Q: What does PET-OMat-S (machine-learned potential) give for tetragonal Mo2B (space group I4/mcm) (+0.5% biaxial strain in the (001) plane)?
A: The strain energy E_s is 0.738 meV per atom and the average in-plane stress (σ_xx + σ_yy)/2 (tensile > 0) is 1.917 GPa.

Task: estimate the PET-OMAD-S (machine-learned potential) result for chalcopyrite copper gallium diselenide (space group #122) (+3.6% [110]/[001] shear strain).
Answer: strain energy E_s 3.426 meV per atom and shearing stress 1.403 GPa

Task: estimate the rev-vdW-DF2 result for trigonal SnAl₂CdO₆ (space group #164) (+2% (0001) biaxial strain, out-of-plane dimension fixed).
Answer: strain energy E_s 10.13 meV per atom and average in-plane stress (σ_xx + σ_yy)/2 (tensile > 0) 6.846 GPa

Task: estimate the rigid-ion Morse (force field) result for ScZn3AlO6 (space group R3m) (-2.25% biaxial strain in the (11-20) plane).
Answer: strain energy E_s 8.419 meV per atom and average in-plane stress (σ_xx + σ_yy)/2 (tensile > 0) -5.340 GPa

Task: estimate the DFT (PBEsol) result for cubic ordered Cd₀.₂₅Hg₀.₇₅S (space group #215) (+3% (110) biaxial strain).
Answer: strain energy E_s 11.83 meV per atom and average in-plane stress (σ_xx + σ_yy)/2 (tensile > 0) 2.584 GPa

Q: What does DFT-LDA give for BaAg2SnSe3Te (space group P1) (-2% biaxial strain in the (001) plane)?
A: The strain energy E_s is 3.850 meV per atom and the average in-plane stress (σ_xx + σ_yy)/2 (tensile > 0) is -1.085 GPa.

Q: What does PET-MAD-S 1.6 (machine-learned potential) give for SrIr2P2 (space group I4/mmm) (-3% uniaxial strain along [110])?
A: The strain energy E_s is 14.32 meV per atom and the uniaxial stress (tension positive) is -8.504 GPa.

Task: estimate the r2SCAN meta-GGA result for hexagonal PbRhSc₃Y₃Si (space group #174) (-2.4% (0001) biaxial strain).
Answer: strain energy E_s 9.408 meV per atom and average in-plane stress (σ_xx + σ_yy)/2 (tensile > 0) -2.473 GPa